Calculated properties

wurtzite AlN (P63mc), Mg on Al's site next to O on N's site, charge +1, spin 1/2, about Cs symmetry, nucleus: O with 3 Al at 1.89 to 1.93 Å and 1 Mg at 2.02 Å, part of the defect, 3.36 Å from the atom with the most spin | HSE | isotropic ¹⁷O HFCC: 1.11 MHz | ¹⁷O dipolar hyperfine coupling T (A∥ = a_iso + 2T): -0.59 MHz | quadrupolar coupling constant χ of oxygen-17: 1.80 MHz | asymmetry parameter η: 0.07 | site spin magnetisation (Voronoi-cell integration): 0.002 electrons | PAW-sphere p spin population of the atom: 0.002 electrons
amorphous In-Ga-O with In:Ga = 1:5, O atom (bonded to 3 Ga; 2.04 Å from the defect) at an O vacancy (charge +2; the missing O was bonded to 3 Ga; nearest metals Ga at 2.1 Å, Ga at 2.4 Å, Ga at 3.0 Å, Ga at 3.1 Å and Ga at 3.6 Å) | HSE06 on r2SCAN geometries (remark: such values missed their lab check; a learned potential made the glass; includes a lasting rearrangement of the glass) | ¹⁷O quadrupolar coupling constant C_Q: 6.60 MHz
monoclinic HfO2 (P21/c), S on O's site next to a vacancy of O, on the O site with 3 Hf neighbours at a mean 2.08 Å and the O site with 3 Hf neighbours at a mean 2.08 Å, net spin 0 μB at charge 0 and 1 μB at charge -1, in a metastable form at charge 0 | DD-r2SCAN (remark: one charge is never the lowest (negative U); the host also self-traps holes; such values missed their lab check) | Eem for hole capture at q = -1 (vertical, if radiative): 4.89 eV
orthorhombic Hf0.5Zr0.5O2(100)/amorphous SiO2 stack, O vacancy (charge 0; 4.5 Å into the orthorhombic Hf0.5Zr0.5O2 from the interface; nearest its centre are Hf at 2.1 Å, Zr at 2.1 Å and Hf at 2.3 Å) in a stack | PBEsol on HSE06 geometries (remark: atoms' shifts narrowly missed their lab check; one small model of the interface; the alloy is an ordered stand-in) | defect-induced ΔEB(O 1s) (initial state, averaged over 2 atoms 2.8 Å from the defect center, higher of 2 distinct values there): 0.11 eV | defect-induced initial-state O 1s CLS of a single atom at 3.0 Å from the centre of the defect: 0.03 eV | defect-induced initial-state Zr 3d CLS of a single atom at 3.1 Å from the centre of the defect: -0.09 eV | defect-induced initial-state O 1s CLS of a single atom at 3.2 Å from the centre of the defect: 0.01 eV | defect-induced initial-state O 1s CLS of a single atom at 3.4 Å from the centre of the defect: -0.01 eV | defect-induced initial-state Zr 3d CLS of a single atom at 3.4 Å from the centre of the defect: -0.03 eV
4H-SiC (P6_3mc, No. 186), defect pair of a substitutional S impurity at the C site and a substitutional B impurity at the C site, 4H polytype, charge 0, spin 1/2, on the hexagonal site of C and the quasi-cubic site of C, about C1 symmetry, nucleus: Si with 4 C at 1.88 to 1.90 Å, 2.73 Å from the atom with the most spin | r2SCAN on HSE06 geometries (remark: probably depends on the cell's size; the isotropic part lacks core polarization) | A_iso(²⁹Si): 5.82 MHz | anisotropic part b of the silicon-29 hyperfine interaction (where A∥ = a + 2b): -2.25 MHz
bixbyite Y2O3, defect pair of H in an interstitial position and a substitutional Zr impurity at the Y site, charge -1, spin 1/2, on the Y site with 6 O at a mean 2.28 Å, about C1 symmetry, nucleus: Zr with 6 O at 2.15 to 2.26 Å, part of the defect and with the most spin | HSE (remark: hardly checked against measurements for such a metal; much of the isotropic part may be the PAW potential's error; the isotropic part is numerically unsure by about 3 MHz; the orbital term is left out, and may be large; the isotropic part lacks core polarization) | A(⁹¹Zr) principal value (smallest in magnitude): -49.5 MHz | ⁹¹Zr hyperfine interaction tensor eigenvalue of second-largest magnitude: -51.5 MHz | A(⁹¹Zr) principal value (largest in magnitude): -80.3 MHz
diamond cubic Si (Fd-3m), Ga on Si's site next to S on Si's site, in its lowest form at each charge | HSE | hydrostatic strain-induced shift in formation energy for charge state q = 0 at ΔV/V = -1.5%: 16 meV | hydrostatic strain-induced shift in formation energy for charge state q = 0 at ΔV/V = +1.5%: -20 meV | formation energy relative to the unstrained crystal at -2% biaxial strain in the (001) plane, most stable orientation, defect charge 0: -26 meV | formation energy relative to the unstrained crystal at +2% biaxial strain in the (001) plane, most stable orientation, defect charge 0: -91 meV | change in defect formation energy at -1% strain under uniaxial stress along [110] for charge state 0, most favorable orientation: -10 meV | change in defect formation energy at +1% strain under uniaxial stress along [110] for charge state 0, most favorable orientation: -35 meV
hydroxylated rutile SnO2(110) (4.7 terminal OH nm⁻², 4.7 bridging OH nm⁻²), reaction O-ZnCl* + H2O → O-Zn(OH)* + HCl (co-reactant's ligand exchange; following O-H* + ZnCl2 → O-ZnCl* + HCl; the grafted Zn is bonded to one O and one OH of the surface), 1.29 nm² cell | HSE06-D3(BJ)//r2SCAN+rVV10 (remark: not checked against measurements; other bonds change too; sensitive to the slab's thickness) | reaction energy with both reactants and products at infinite separation: 0.86 eV
amorphous oxide with a metal composition of In:Ga:Zn = 3:1:1, O atom (bonded to 2 In and 2 Ga; 3.50 Å from the defect) at an O vacancy (charge +2; the missing O was bonded to 2 In and 2 Zn; nearest metals In at 2.0 Å, In at 2.2 Å, Zn at 2.6 Å, Zn at 2.9 Å and Zn at 3.1 Å) | HSE06 on r2SCAN geometries (remark: such values missed their lab check; a learned potential made the glass; includes a lasting rearrangement of the glass; the sign means little, as η is near 1) | ¹⁷O quadrupolar coupling constant C_Q: 1.98 MHz
unpassivated TiN(100) surface, etch step *NH2 + *NH → *N + NH3(g) (NH3 forming from NH2 and a neighbouring NH; once the site has reacted with 3 HF), 1.16 nm² cell | RPBE//r2SCAN+rVV10 (remark: not checked against measurements; a better way to the gas may need less; a higher saddle may lie on the way; its electronic state is in doubt; the initial surface may have a lower form; the reference surface relaxed to a lower form; the saddle covers only a later part of the step) | Ea,overall (largest rise from any state to a later one, incl. desorption): 0.91 eV
CuAu-ordered Ga0.5Al0.5As, Fe in an interstitial position, an ordered alloy | r2SCAN with HSE06 band edges (remark: a lower state may be missing; such peaks were too low in GaN) | peak photon energy emitted if hole capture by the 0 charge state is radiative: 0.91 eV
InP (F-43m, No. 216), S_P at the P core of the 30° Shockley partial dislocation, Burgers vector 1/6⟨112⟩, line along ⟨110⟩, glide plane (111), core structure: glide set, with its core atoms paired along the line, one defect per 16.7 Å of line | r²SCAN | nearest-neighbor distance of S at the dislocation core, charge state +1: 2.59 Å | Loewdin partial charge of the sulfur atom at the dislocation core, for overall defect charge +1: -0.27 e | distance of the lowest-energy site from the dislocation core centre, charge state +1: 4.1 Å | excess Voronoi volume, in the undecorated dislocation core, of the lowest-energy site for defect charge +1: -5.0 %
amorphous InGaZnO4, reaction Zn-O + HCl → Zn-Cl + H-O of one molecule with one Zn-O bond, at one 2.01 Å bond picked as typical, with the attacked Zn bonded to 4 O, and the leaving O to 2 Zn and 2 In at angles of 107°, 118° and 127° to the bond | r2SCAN+rVV10 (remark: this method missed its lab check on reaction energies; a learned potential made the glass; other bonds change too; the search is unsure in glasses with a metal; the molecule falls apart with no barrier; includes a lasting rearrangement of the glass) | reaction free energy ΔG (T = 25 °C, p = 1 bar for each gas): 0.75 eV | reaction free energy ΔG (T = 400 °C, p = 1 bar for each gas): 1.35 eV | reaction free energy ΔG (T = 900 °C, p = 1 bar for each gas): 2.14 eV
TiO2 (P4_2/mnm, No. 136), rutile-type structure, in shear on (010) along [001], other stresses relaxed | GGA-PBEsol (remark: not checked against measurements; in r2SCAN an instability sets in before the peak) | shear strain (engineering) at peak stress: 33 %
GaN(10-10) (clean surface), etch step *NH2 + *NH → *N + NH3(g) (NH3 forming from NH2 and a neighbouring NH; once the site has reacted with 3 HBr), 0.99 nm² cell | r2SCAN+rVV10 (remark: the initial surface may have a lower form) | HOMO level of the slab before the etch step (E_vac = 0): -6.85 eV | pre-reaction lowest unoccupied energy level of the slab with respect to vacuum: -4.77 eV
model 2 of the a-SiO2/a-InGaZnO4 interface with a nearby O vacancy and added N, 0.5 Å into the amorphous InGaZnO4 from interface 1 | TASK (remark: one site in one model; the glass itself may hold the carrier; includes a wider rearrangement of the stack; an unsure charge correction; the same calculation in HSE06 missed its lab check) | defect level (+4/0) above EV of a-InGaZnO4: 0.63 eV
β-Ga2O3 (C2/m, No. 12), substitutional S impurity at the O site, charge +3, spin 1/2, on the O site with 3 Ga at a mean 1.91 Å, about C1 symmetry | DD-PBE0 on HSE06 geometries (remark: this charge is never the stable one) | integrated spin density summed over all Ga sites: 0.01 electrons | integrated spin density summed over all O sites: 0.39 electrons | integrated spin density summed over all S sites: 0.60 electrons
second transition state in the aqueous cleavage of the Si-O bond of Si(OH)3-OB(OH)2 (a cluster model of borosilicate glass) by water (helped by NH3), 3 further explicit waters, etchant at 1 mol/L, associative path; at this point: Si-O breaks | ωB97M-V/SMD//B3LYP-D4 | Wiberg index of the scissile Si–O bond to the leaving group: 0.23 | q_IAO(central Si): 1.89 e | IAO charge on the leaving O: -0.87 e
reaction cyclo[CH2CH2CH2CHCHCH]* → chd* + H* on Si/Ti-terminated Ti5Si3(0001), chd: 1,3-cyclohexadiene | optB88-vdW//rev-vdW-DF2 (remark: the same calculation in rev-vdW-DF2 missed its lab check; the program warned about an electronic state) | reaction barrier measured from the adsorbed reactant: 0.69 eV
amorphous oxide with a metal composition of In:Ga:Zn = 2:1:1, In atom (bonded to 6 O; to 5 O without the defect; 3.97 Å from the defect) at an O vacancy (charge 0; the missing O was bonded to 2 In, 1 Ga and 1 Zn; nearest metals Ga at 2.2 Å, Zn at 2.2 Å, In at 2.3 Å, In at 2.6 Å and In at 3.0 Å) | HSE06 on r2SCAN geometries (remark: such values missed their lab check, which had only other elements; a learned potential made the glass; includes a lasting rearrangement of the glass) | ¹¹⁵In NQCC (C_Q): -244 MHz
ZB GaAs, defect pair of a substitutional Se impurity at the As site and a substitutional O impurity at the As site, charge +1, spin 1/2, about Cs symmetry, nucleus: As with 4 Ga at 2.45 to 2.47 Å, 10.24 Å from the atom with the most spin | r2SCAN on HSE06 geometries (remark: this charge is never the stable one; rough, as it's sensitive to the k-mesh) | arsenic-75 quadrupolar coupling constant CQ: -9.43 MHz
gaseous SnH3Ph, name: trihydrido(phenyl)tin | binary-encounter-Bethe (BEB) theory on G0W0 levels//ωB97X-D3(BJ) (remark: not checked against measurements) | electron energy at the peak of the ionisation cross section: 66 eV
cubic La2O3, substitutional H impurity at the O site | r²SCAN | Bader charge of the H atom in charge state +1: -0.70 e
the reaction H2O* → OH* + H* on Ir(111) precovered with 2.5 Me-amd per nm², 1.61 nm² cell, Me-amd: N,N'-dimethylacetamidinate | RPBE//rev-vdW-DF2 (remark: it binds differently on the clean surface; the clean surface's cell may differ in width) | transition-state energy relative to that on the clean surface, both referenced to the gas phase: -0.05 eV
monolayer GaInSSe2 in the α-In2Se3 structure (bottom to top: Se-Ga-S-In-Se), the polar form is the one with its fourfold metal below, in a form with the polarity reversed, on its own relaxed lattice | r2SCAN+rVV10 (remark: not checked against measurements) | total energy minus that of the polar structure: 589.06 meV per 5-atom cell
La,Si-codoped m-HfO2 (P21/c), 12.5% La and 6.25% Si per cation site, compensating V_O on 3.12% of O sites, stress-free, one quasi-random Hf26La4Si2O62 cell | HSE06 on r2SCAN+rVV10 geometries (remark: not checked against measurements; a more distorted form of the stress-free monoclinic phase is lower) | HOMO offset relative to the polar orthorhombic Pca2_1 phase, with levels aligned at the anions: -0.01 eV | conduction band edge relative to that of the polar Pca21 phase, with levels aligned at the anions: -0.33 eV
a shorted capacitor of wurtzite Zn0.67Mg0.33O (0001) between N-ended ZrN(111) electrodes, 8 cation planes thick, ordered alloy with zigzag chains of the rarer cation, rock-salt ZrN strained to fit the film, abrupt single-domain model, at the interface that the polarization points toward | r2SCAN+rVV10 (remark: not checked against measurements; an electrode reconstructed) | interlayer spacing between the last cation layer of the film and the first electrode layer: 2.04 Å | buckling of the first electrode layer: 0.00 Å | area-normalized Bader charge of the adjacent half-electrode: -3.42 e/nm² | average Bader charge of the film's outermost O atoms: -1.41 e | largest outward offset of the film's O from its terminal cation layer: -0.60 Å
amorphous In-Ga oxide (In:Ga = 1:2), Ga atom (bonded to 4 O; 2.78 Å from the defect) at interstitial H (charge -1; as H on metal; nearest metals Ga at 1.6 Å, In at 2.1 Å, Ga at 2.8 Å, Ga at 2.8 Å and Ga at 2.8 Å) | LAK on r2SCAN geometries (remark: such values missed their lab check; a learned potential made the glass; usually not the lowest form at this charge) | C_Q(⁷¹Ga): -9.8 MHz
AlOs (Pm-3m, No. 221), substitutional Li impurity at the Al site | PBEsol on r2SCAN geometries (remark: not checked against measurements) | dissolution energy of Li with elemental bulk Li and Al as reference states: 2.27 eV
gaseous CoCp(CO)(NCMe), name: (acetonitrile)(carbonyl)(cyclopentadienyl)cobalt | B2GP-PLYP-D3(BJ)//ωB97X-D3(BJ) (remark: not checked against measurements; the double hybrid and the other functionals disagree; a ground state's spin is unsure; the ion may have a lower form) | AEA to a weakly bound anionic complex of fragments: -0.43 eV
amorphous oxide with a metal composition of In:Ga:Zn = 3:2:1, O atom (bonded to 2 In, 1 Ga and 1 Zn; 2.15 Å from the defect) at an O vacancy (charge 0; the missing O was bonded to 1 In, 1 Ga and 1 Zn; nearest metals Zn at 2.1 Å, In at 2.3 Å, Ga at 2.5 Å, Ga at 2.6 Å and Zn at 3.2 Å) | HSE06 on r2SCAN geometries (remark: such values missed their lab check; a learned potential made the glass) | ¹⁷O quadrupolar coupling constant C_Q: 1.96 MHz
NbF5 adsorbed on Si-terminated NbSi2(10-12) with 13.7 × 10¹⁴ atoms/cm² of predeposited Si, 1.53 nm² cell | RPBE//rev-vdW-DF2 (remark: the same calculation in rev-vdW-DF2 missed its lab check on clean surfaces; a ligand has nearly left the adsorbed molecule; the layer has a lower arrangement that the search missed) | E_ads (negative if bound): -0.21 eV | adsorption energy difference from the bare surface (positive if weaker): -0.88 eV